First-principles data

Compound	Case	Functional	Remark	Result
thermal ALD of CuAl2 on Al-terminated θ-CuAl2(001) from [Cu(Me-amd)]2, then AlI3, then H2	doses: 10 Pa for 2 s then 100 Pa for 10 s then 100 Pa for 10 s, with 5 s purges, Me-amd: N,N'-dimethylacetamidinate	a mean-field microkinetic model on optB88-vdW//rev-vdW-DF2 (worse than guessing on published processes)	this model missed its lab check; growth from the precursor alone may be false; the precursor already loosens a ligand as it lands; the model has no sink for the precursor's carbon, so any that stays limits growth; saturation is unsure, as dense layers rebuild the surface; no growth of CuAl2, with solid AlN favoured; that may be false, as this functional puts deposition too far uphill; not yet steady	net Al growth per cycle at 100 °C 0.00 atoms/nm²; net Cu growth per cycle at 100 °C 0.00 atoms/nm²
NiAl thermal ALD on Al/Ni-terminated NiAl(110) using sequential NiCl2, Al(N(CH3)2)3 and H2 pulses	doses: 10 Pa for 2 s then 100 Pa for 10 s then 100 Pa for 10 s, with 5 s purges	a mean-field microkinetic model on rev-vdW-DF2 (worse than guessing on published processes)	this model missed its lab check; growth from the precursor alone may be false; the cycles deposit an excess of the co-reactant's metal, off the film's composition; the amount may depend on the film's assumed reach	net Al growth per cycle at 300 °C 83 atoms/nm²; net Ni growth per cycle at 300 °C 26 atoms/nm²; net Al growth per cycle at 400 °C 180 atoms/nm²; net Ni growth per cycle at 400 °C 30 atoms/nm²
TiBr4/AlI3/H2 thermal ALD of Al3Ti (dosed in that order) on Al-terminated Al3Ti(110)	doses: 10 Pa for 2 s then 100 Pa for 10 s then 100 Pa for 10 s, with 5 s purges	a mean-field microkinetic model on RPBE//rev-vdW-DF2 (worse than guessing on published processes)	this model missed its lab check; etching; that may be false, as this functional puts deposition too far uphill	net Al growth per cycle at 100 °C -0.45 atoms/nm²; net Ti growth per cycle at 100 °C -0.15 atoms/nm²
thermal ALD of RuAl on Al-terminated RuAl(100) from Ru(dmbd)(CO)3, then Al(CH3)2Cl, then H2	doses: 10 Pa for 2 s then 100 Pa for 10 s then 100 Pa for 10 s, with 5 s purges, dmbd: 2,3-dimethylbutadiene	a mean-field microkinetic model on optB88-vdW//rev-vdW-DF2 (worse than guessing on published processes)	this model missed its lab check; growth from the precursor alone may be false; the model has no sink for the precursor's carbon, so any that stays limits growth; no growth of RuAl, with solid C favoured; that may be false, as this functional puts deposition too far uphill; not yet steady	net Al growth per cycle at 200 °C 0.021 atoms/nm²; net Ru growth per cycle at 200 °C 0.00 atoms/nm²
thermal ALD of RhAl on Al/Rh-terminated RhAl(110) from Rh(acac)(CO)2, then AlH(CH3)2	doses: 10 Pa for 2 s then 100 Pa for 10 s, with 5 s purges, acac: acetylacetonate	a mean-field microkinetic model on r²SCAN+rVV10//rev-vdW-DF2 (worse than guessing on published processes)	this model missed its lab check; the model has no sink for the precursor's carbon, so any that stays limits growth; saturation is unsure, as dense layers rebuild the surface; no growth of RhAl, with solid C favoured; that may be false, as this functional puts deposition too far uphill	net Al growth per cycle at 100 °C 0.00 atoms/nm²; net Rh growth per cycle at 100 °C 0.00 atoms/nm²
thermal ALD of TiAl on Al-terminated γ-TiAl(110) from TiI4, then Al(N(CH3)2)3, then H2	doses: 10 Pa for 2 s then 100 Pa for 10 s then 100 Pa for 10 s, with 5 s purges	a mean-field microkinetic model on RPBE//rev-vdW-DF2 (worse than guessing on published processes)	this model missed its lab check; saturation is unsure, as dense layers rebuild the surface; no growth of TiAl; that may be false, as this functional puts deposition too far uphill	net Al growth per cycle at 100 °C 0.00 atoms/nm²; net Ti growth per cycle at 100 °C 0.00 atoms/nm²
Al3Ta thermal ALD (substrate: Al-terminated Al3Ta(110), pulse 1: Ta(N(CH3)2)5, pulse 2: AlI3, pulse 3: H2)	doses: 10 Pa for 2 s then 100 Pa for 10 s then 100 Pa for 10 s, with 5 s purges	a mean-field microkinetic model on r²SCAN+rVV10//rev-vdW-DF2 (worse than guessing on published processes)	this model missed its lab check; the model has no sink for the precursor's carbon, so any that stays limits growth; saturation is unsure, as dense layers rebuild the surface; no growth of Al3Ta; that may be false, as this functional puts deposition too far uphill	net Al growth per cycle at 400 °C 0.033 atoms/nm²; net Ta growth per cycle at 400 °C 0.068 atoms/nm²
thermal ALD of Al3Sc on Al/Sc-terminated Al3Sc(111) from ScCl3, then Al(CH3)2Cl, then H2	doses: 10 Pa for 2 s then 100 Pa for 10 s then 100 Pa for 10 s, with 5 s purges	a mean-field microkinetic model on RPBE//rev-vdW-DF2 (worse than guessing on published processes)	this model missed its lab check; saturation is unsure, as dense layers rebuild the surface; self-limited growth, with solid C favoured	net Al growth per cycle at 400 °C 12 atoms/nm²; net Sc growth per cycle at 400 °C 2.7 atoms/nm²
IrAl-on-IrAl(110) thermal ALD (Al/Ir-terminated starting surface, IrH(PF3)4 pulse, then Al(CH3)3 pulse, then H2 pulse)	doses: 10 Pa for 2 s then 100 Pa for 10 s then 100 Pa for 10 s, with 5 s purges	a mean-field microkinetic model on rev-vdW-DF2 (worse than guessing on published processes)	this model missed its lab check; growth from the precursor alone may be false; the cycles deposit an excess of the co-reactant's metal, with solid AlP favoured	net Al growth per cycle at 400 °C 4.6 atoms/nm²; net Ir growth per cycle at 400 °C 0.0058 atoms/nm²
thermally activated ALD of CoAl on (110)-oriented, Al/Co-terminated CoAl with consecutive Co[MeC(NMe)2]2, AlI3 and H2 doses in each cycle	doses: 10 Pa for 2 s then 100 Pa for 10 s then 100 Pa for 10 s, with 5 s purges, Me-amd: N,N'-dimethylacetamidinate	a mean-field microkinetic model on optB88-vdW//rev-vdW-DF2 (worse than guessing on published processes)	this model missed its lab check; the model has no sink for the precursor's carbon, so any that stays limits growth; self-limited growth, off the film's composition, with solid AlN favoured; not yet steady	net Al growth per cycle at 100 °C 0.00 atoms/nm²; net Co growth per cycle at 100 °C 0.25 atoms/nm²